{"compound": "fifth transition state in the aqueous cleavage of the Si-N bond of Si(NH2)3-NHSiH3 (a cluster model of silicon nitride) by water (helped by H2SO4)", "system": "3 further explicit waters, etchant at 1 mol/L, its parts already together, associative path; at this point: H transfer", "method": "B3LYP-D4/C-PCM", "d(Si–N) for the bond to the leaving group [Å]": 1.779, "absolute value of the imaginary frequency [cm⁻¹]": 682}
{"compound": "gaseous GeH2(C2H4)", "system": "name: (ethylene)dihydridogermanium", "method": "PBE0-D3(BJ)//ωB97X-D3(BJ)", "remark": "not checked against measurements", "VIE [eV]": 8.33, "adiabatic ionization energy [eV]": 7.73, "adiabatic electron affinity (anion optimises to a rearranged structure) [eV]": 0.50, "vertical detachment energy (VDE) of the structurally rearranged anion [eV]": 1.27}
{"compound": "In-Ga-Zn oxide (amorphous, 3:1:2 metal atomic ratio)", "system": "Ga atom (bonded to 5 O at 1.90 to 2.14 Å), pristine, quenched model 5", "method": "HSE06 on r2SCAN geometries", "remark": "such values missed their lab check; a learned potential made the glass", "⁷¹Ga NMR quadrupolar coupling parameter C_Q [MHz]": 33.6}
{"compound": "aqueous conversion of [MoO2(C3H5O3)(OH)(H2O)] (distorted octahedral, singlet, ligand bound by 1 alcohol O and 1 carboxyl O, protonated at carboxyl O) to [MoO2(C3H5O3)(OH)] (trigonal bipyramidal, singlet, ligand bound by 1 alcohol O and 1 carboxyl O, protonated at carboxyl O)", "system": "balanced by liquid water; ligand, in any protonation state: L-lactate", "method": "LC-ωPBE-D3(BJ)/SMD//B3LYP-D4 with no outer waters", "remark": "not checked against measurements", "standard ΔG at 25 °C [kJ mol⁻¹]": -5.4}
{"compound": "4H-silicon carbide", "space_group": "P63mc", "system": "Na(i), 4H phase, defects with charge +1, ignoring phonon scattering by free carriers, mean over crystal directions", "method": "r2SCAN + T-matrix and Boltzmann transport", "remark": "this method missed its lab check on dopants that give free carriers; the defect's scattering is probably a little low", "threshold defect concentration (10% decrease in lattice thermal conductivity κ_lat, 300 K) [per cm³]": 1.6e+19, "threshold defect concentration (50% decrease in lattice thermal conductivity κ_lat, 300 K) [per cm³]": 3.3e+20}
{"compound": "the gas-phase dissociation RuF(OH)⁺ → Ru(OH) + F⁺", "method": "ωB97M-V//ωB97X-D3(BJ)", "remark": "not checked against measurements; a ground state's spin is unsure", "ΔE of dissociation at 0 K [eV]": 13.01}
{"compound": "wurtzite GaN with Ca on 16.7% of the cation sites and Hf on 16.7% of the cation sites", "system": "(0001) film at 0% biaxial strain, one quasi-random Ga32Ca8Hf8N48 cell", "method": "r2SCAN+rVV10", "Q_Bader(Ga), mean [e]": 1.63, "Q_Bader(Ca), mean [e]": 1.45, "Q_Bader(Hf), mean [e]": 2.31, "Q_Bader(N), mean [e]": -1.71}
{"compound": "In-Ga-Zn oxide (amorphous, 2:1:1 metal atomic ratio)", "system": "O atom (bonded to 2 In, 1 Ga and 1 Zn; 2.83 Å from the defect) at interstitial H (charge -1; as H on metal; nearest metals Zn at 1.6 Å, In at 1.8 Å, In at 3.2 Å, In at 3.4 Å and Ga at 3.5 Å)", "method": "HSE06 on r2SCAN geometries", "remark": "such values missed their lab check; a learned potential made the glass; usually not the lowest form at this charge; includes a lasting rearrangement of the glass; the sign means little, as η is near 1", "electric quadrupole coupling constant C_Q of the O-17 nucleus [MHz]": -3.10}
{"compound": "bare (110) face of molybdenum", "system": "Mo(CO)6 adsorbed on a full inhibitor layer of methanethiol (bound by MeSH → CH3S* + ½ H2; 7.8 per nm²), supercell area 1.54 nm², p_gas = 10 Pa", "method": "transition-state theory on rev-vdW-DF2//r2SCAN+rVV10", "remark": "not checked against measurements; with estimated vibrations", "base-10 logarithm of the equilibrium fractional coverage of the intact adsorbate at 250 °C, without reactions": -9.7}
{"compound": "tetragonal RhSn2", "space_group": "I4/mcm", "system": "structure optimized with r2SCAN", "method": "r2SCAN+SOC", "Fermi velocity averaged over the Fermi surface [×10⁵ m/s]": 7.69}
{"compound": "aluminum nitride", "system": "P(Al), charge +1, spin 1/2, about Cs symmetry, nucleus: Al with 4 N at 1.87 to 1.98 Å, 2.86 Å from the atom with the most spin, mean of 2 alike", "method": "PBEsol on HSE06 geometries", "remark": "this charge is never the stable one; the isotropic part lacks core polarization", "isotropic ²⁷Al HFCC [MHz]": -3.72, "axial hyperfine coupling constant b of ²⁷Al with A∥ = a + 2b [MHz]": 2.79}
{"compound": "Ti substituting for Co at the coincidence interface of Si-terminated CoSi2(111) with Ta-terminated WC-type TaN(0001)", "system": "one solute atom per 0.86 nm², matched at 7:12 surface cells, rotated by 10.9°, TaN strained by -2.2% and -2.2%", "method": "RPBE", "remark": "not checked against measurements; an idealized interface, with no sites tried inside the TaN", "min E_seg vs. substitutional solute in bulk CoSi2 (E_seg < 0: segregation favored) [eV]": -0.90}
{"compound": "substrate-free ultrathin HfO2 film (polar orthorhombic Pmn21 parent phase, (011) orientation, 3 cation layers)", "system": "indices referred to a 3.4 × 5.1 × 3.8 Å cell, clean surfaces, faces labeled by the as-cut polarization", "method": "one-shot HSE06 on r2SCAN+rVV10 orbitals and geometries", "remark": "not checked against measurements", "relative energy of the parent bulk polymorph, referenced to bulk monoclinic P21/c [meV per cation]": 136.2}
{"compound": "SiH2Cl2 + (CH3)3CNH2 → SiHCl2NHC(CH3)3 + H2 protolysis transition state in the gas phase", "system": "along the singlet reaction coordinate", "method": "ωB97X-D3(BJ)", "absolute value of the imaginary frequency [cm⁻¹]": 1511, "bond length d_Si–H of the additional bond between the two reacting species [Å]": 1.86, "Mayer bond order of the extra silicon–hydrogen bond connecting the two reactant fragments": 0.22, "Hirshfeld fragment charge (first reactant) [e]": -0.20}
{"compound": "Ge", "space_group": "Fd-3m", "system": "Bi on Ge's site at the coherent twin boundary on (111), charge 0, with its carrier, as in a heavily doped crystal, relative to its site in the bulk", "method": "PBEsol on rescaled r2SCAN geometries (VASP)", "remark": "not checked against measurements", "site energy at 1.2 Å from the fault center (hexagonal stacking) [eV]": -0.072, "site energy ΔE in a cubic (ABC) stacking environment, 2.1 Å from the central plane of the planar defect [eV]": -0.035}
{"compound": "In-Ga-Zn oxide (amorphous, 1:2:1 metal atomic ratio)", "system": "O atom (neighbours Zn at 1.92 Å (which has 4 O), Ga at 1.95 Å (5 O), In at 2.19 Å (5 O), In at 2.22 Å (6 O)), pristine, quenched model 3", "method": "r²SCAN", "remark": "not checked against measurements; a learned potential made the glass", "O 1s binding energy shift without final-state effects, relative to the O average in the defect-free film [eV]": -0.27}